Computed values

r2SCAN predicts that Sc2ZnAl (space group P4/mmm) has a transverse sound velocity v_t of the polycrystalline aggregate of 3.547 km s⁻¹ and an elastic-constant Debye temperature T_D of 440.2 K.